Simulation summary

LaPdGaN (P4/nmm), neutral vacant gallium site, 32-atom supercell, elemental reference states
functional: SCAN+rVV10
remark: doubtful: it includes the strain energy of another functional's geometry
energy of formation: 2.26 eV

Cs4Au2AsSb (Amm2), neutral gold-on-antimony antisite, 32-atom supercell, elemental reference states
functional: PET-MAD-S 1.6 (machine-learned potential)
energy of formation: 2.05 eV

RbZn4P3 (R-3m), neutral vacant zinc site (4-fold site), 32-atom supercell, elemental reference states
functional: HSE06
remark: doubtful: it includes the strain energy of another functional's geometry
energy of formation: 1.97 eV

La2ZrRh4Sb3 (P-4m2), neutral antimony interstitial, 30-atom supercell, elemental reference states
functional: HSE06
remark: doubtful: it includes the strain energy of another functional's geometry
energy of formation: 2.51 eV

Cu2Ge (P4/nmm), neutral copper-on-germanium antisite, 24-atom host supercell, Cu-rich regime
functional: HSE06
remark: doubtful: it includes the strain energy of another functional's geometry
energy of formation: 0.72 eV

Cd7Se5Te2 (I-4m2), neutral vacant tellurium site, 28-atom supercell, elemental reference states
functional: r2SCAN
energy of formation: 2.68 eV

Hf6CN2 (P-31m), neutral carbon interstitial, 27-atom supercell, elemental reference states
functional: PBEsol
energy of formation: -2.05 eV

MgGa2SnO6 (P-3m1), neutral magnesium-on-gallium antisite, 40-atom supercell, elemental reference states
functional: mBEEF
remark: doubtful: it includes the strain energy of another functional's geometry
energy of formation: 0.15 eV